{"formula": "AlIn2P2As", "sg": "I-4m2", "xc": "vdW-DF-C09", "mean electron mass [m_e]": 0.08}
{"formula": "antifluorite Rb2S", "sg": "Fm-3m", "case": "under 6 GPa pressure", "xc": "DFT-PBEsol", "mean electron mass [m_e]": 0.33}
{"formula": "PtHfSi", "sg": "F-43m", "case": "(001) plane strained biaxially by -1.2%", "xc": "DFT (LDA)", "remark": "doubtful", "mean electron mass [m_e]": 1.08}
{"formula": "BN", "sg": "F-43m", "case": "(111) plane strained biaxially by -2%", "xc": "DFT-PBEsol", "mean electron mass [m_e]": 0.38}
{"formula": "ordered Ga0.75Al0.25P", "sg": "P-43m", "xc": "DFT (LDA)", "mean electron mass [m_e]": 0.31}
{"formula": "ordered ZnSe0.5Te0.5", "sg": "P-4m2", "case": "uniaxial strain ε = +3% along [001]", "xc": "DFT-PBEsol", "mean electron mass [m_e]": 0.08}
{"formula": "3C-SiC", "sg": "F-43m", "case": "under 3 GPa pressure", "xc": "DFT (LDA)", "mean electron mass [m_e]": 0.29, "measured": "SiC (3C, F-43m) at ambient pressure: electron mass 0.32 m_e (conductivity)"}
{"formula": "PbAg2S2", "sg": "P-3m1", "xc": "DFT (r2SCAN)", "mean electron mass [m_e]": 0.18}